PrNiH3 [Cmcm, no. 63] by DFT-r2SCAN -> enthalpy of formation -0.50 eV atom⁻¹
NiRuGe2 [P21] by DFT-r2SCAN -> enthalpy of formation -0.23 eV atom⁻¹
RbKS [Pnma] by r2SCAN+rVV10 -> enthalpy of formation -1.27 eV atom⁻¹
LiBe4AlN4 [P2/m, no. 10] by DFT-r2SCAN -> enthalpy of formation -1.21 eV atom⁻¹
Cs3Ir4Sn4 [I-43m, no. 217] by r2SCAN+rVV10 -> enthalpy of formation 0.02 eV atom⁻¹
TlAlS2 [C2/c, no. 15] by DFT-HSE06 -> enthalpy of formation -0.98 eV atom⁻¹
Ni4BiSb3 [Pmm2, no. 25] by DFT-r2SCAN -> enthalpy of formation -0.18 eV atom⁻¹
Li2PtGa [F-43m, no. 216] by DFT-PBE -> enthalpy of formation -0.66 eV atom⁻¹